Simulation summary

compound; symmetry; case; theory; remark; result
La3Pt3Ni(100) surface; Imm2, orthorhombic; slab thickness = 6.0 Å; r2SCAN; -; density of electronic states g(E) within roughly 0.2 eV on either side of the Fermi level 0.832 states/eV per atom
Ta3WCo6; P1; -; PET-OMat-S (machine-learned potential); -; "transverse elastic wave velocity in the polycrystal 2.233 km s⁻¹; Debye temperature ΘD from the average sound velocity 316.7 K"
MnFeGe(010) surface; Pmmn, orthorhombic; slab thickness = 9.4 Å; HSE12s; -; calculated energy band gap 0.00 eV
Rh3Ni; Pmmm; -; PET-OMat-S (machine-learned potential); -; E_f 0.03 eV per atom
Zr3Co4Ge2Si2; Immm, orthorhombic; neutral Co antisite on the Ge site (Co_Ge), 33-atom supercell, referenced to the pure elements; r2SCAN; -; E_form 2.15 eV
Nb4C2SiGe(11-20) surface; P-6m2, hexagonal; slab thickness = 6.4 Å; HISS; -; calculated energy band gap 0.00 eV
Hf2Nb4C3; C2/m, monoclinic; -; PBEsol; -; bulk modulus B 202 GPa
MgZrZn2(110) surface; Fm-3m, cubic; slab thickness = 6.9 Å; HSE06; doubtful: it includes the strain energy of another functional's geometry; surface energy 1.29 J/m2
SnGeSeTe(010) surface; R3m, rhombohedral; slab thickness = 6.3 Å; r2SCAN; -; calculated energy band gap 0.45 eV
Li4SrBi2; R-3m, rhombohedral; neutral Bi vacancy defect (Vac_Bi), 49-atom supercell, referenced to the pure elements; PBEsol; doubtful; E_form 2.98 eV
Cu2ZnAlSe4; I-42m, tetragonal; substitutional Ga on the Al site (Ga_Al), sublattice concentration 1/4; r2SCAN; -; energy of substitution 0.69 eV
RuIr3; I4/mmm, tetragonal; -; HSE03; -; density of electronic states g(E) within roughly 0.4 eV on either side of the Fermi level 0.704 states/eV per atom
LaCoC2; Cc, monoclinic; -; HSE06; -; "calculated largest eigenvalue gap in the neighborhood of the Fermi level 0.362 eV; calculated HOMO-LUMO gap 0.362 eV"
potassium hexafluoroantimonate(001) surface; Fm-3m, cubic; slab thickness = 13.6 Å; PBEsol; -; calculated direct gap Eg,dir 5.264 eV
Al4NP2As; Pmm2, orthorhombic; -; r2SCAN; -; "a-axis length 3.726 Å; unit-cell edge length b 3.729 Å; length of lattice vector c 10.28 Å"
Ga2VPO8; P-4, tetragonal; -; HSE06; -; "a-axis length 5.177 Å; length of lattice vector c 7.775 Å; calculated density 2.784 g/cm³; ⟨dNN⟩ 1.644 Å; average distance d_avg from V to the 4 nearest atoms 1.691 Å"